Calculated properties

| Compound | Symmetry | Case | Method | Result |
|---|---|---|---|---|
| Al<sub>2</sub>PtIrMg<sub>4</sub> | P-6m2 | Mn on the Mg site (next to 3 Al, 3 Ir, 4 Mg and 1 Pt), site fraction 1/16 | DFT (LDA) | D(E) averaged from about 0.4 eV below to about 0.4 eV above E<sub>F</sub> 0.433 states/eV per atom; spin polarisation of the electronic states near the Fermi level -0.90 %; total magnetic moment per cell 3.024 Bohr magnetons; largest on-site spin moment 3.263 Bohr magnetons |
| HfSn2PtS8 | P3m1 | - | hybrid DFT (HSE06) | calculated widest gap in the density of states around E<sub>F</sub> 1.562 eV; calculated energy gap between occupied and unoccupied states 1.562 eV |